Simulation summary

According to DD-PBE0 on HSE06 geometries, Mn at the Si position (Mn_{Si}) in beta-SiC (3C polytype, charge -1, spin 2, about Cs symmetry, nucleus: C with 3 Si at 1.82 to 1.85 Å and 1 Mn at 2.02 Å, 2.02 Å from the atom with the most spin) has a carbon-13 contact hyperfine coupling of -8.01 MHz, a dipolar ¹³C hyperfine coupling constant T (A∥ = a_iso + 2T) of -1.19 MHz and a net spin within the atom's Voronoi cell of 0.007 electrons.
According to HSE06, N on C's site next to S on C's site in C (Fd-3m) (charge 0, spin 1/2, about Cs symmetry, nucleus: C with 4 C at 1.54 to 1.56 Å, 2.47 Å from the atom with the most spin, mean of 2 alike) (remark: this charge is never the stable one) has a carbon-13 contact hyperfine coupling of 51.0 MHz, a dipolar ¹³C hyperfine coupling constant T (A∥ = a_iso + 2T) of 0.52 MHz, a net spin within the atom's Voronoi cell of 0.024 electrons and a spin-up minus spin-down s occupation in the atom's PAW sphere of 0.006 electrons.